Compound  Symmetry  Theory  Average Ti-site bond length (4 nearest neighbors) [Å]
C6 Hf1 Si4 Ti1  Cm  r2SCAN  2.054